Simulation summary

r²SCAN gives Sc$_{2}$InN$_{3}$ (P-3m1) a computed energy band gap of 1.4 eV.